Simulation summary

VWMoMn [F-43m, cubic], Ti on the vanadium site, 1 out of 8 by r2SCAN (remark: doubtful: the cells may be in different spin or electronic states, so their differences needn't come from the stated change) => ΔE_sub -1.4 eV
MgCoGe [P4/nmm, tetragonal], Ir on the Co site, 1 out of 8 by r2SCAN => ΔE_sub -0.7 eV
NbS3-I, Na on the Nb site (site 1 of 2), 1 out of 8 by HSE06+D3(BJ) (remark: doubtful: it includes the strain energy of another functional's geometry) => ΔE_sub 2.9 eV
Mn4As6S3 [R3m, rhombohedral], P on the As site (site 2 of 4), 1 out of 12 by PBEsol => ΔE_sub -0.4 eV
Rh2CuSi [Fm-3m], Pd substituting for Rh, 1 in 16 by r2SCAN+SOC (remark: doubtful: it includes the strain energy of another functional's geometry) => ΔE_sub 0.2 eV
Ti6AuGa5 [Immm, orthorhombic], W on the Ti site (next to 2 Au, 6 Ga and 4 Ti), 1 out of 18 by PET-OMat-S (machine-learned potential) => ΔE_sub 1.2 eV
MgYZn4 [P6/mmm], Sn substituting for Mg, 1 in 6 by PBEsol => ΔE_sub 0.2 eV
CaSc4Se5 [C2/m, monoclinic], Y on the Sc site (site 1 of 2), 1 out of 12 by PET-OMAD-S (machine-learned potential) => ΔE_sub -0.3 eV
Zr2Sn3S5Se5 [P1, triclinic], P on the S site (site 1 of 5), 1 out of 10 by r2SCAN+rVV10 => ΔE_sub 2.2 eV
V3Cr5 [Im-3m], Co substituting for Cr (next to 8 Cr), 1 in 20 by MACE-MPA-0 (machine-learned potential) => ΔE_sub 0.6 eV
Fe3B2 [P4/mbm, tetragonal], Co on the Fe site (4-fold site), 1 out of 24 by r2SCAN => ΔE_sub 0.0 eV
TaCuAl6 [P4/mmm, tetragonal], Mn on the Cu site, 1 out of 4 by HSE06 => ΔE_sub 0.3 eV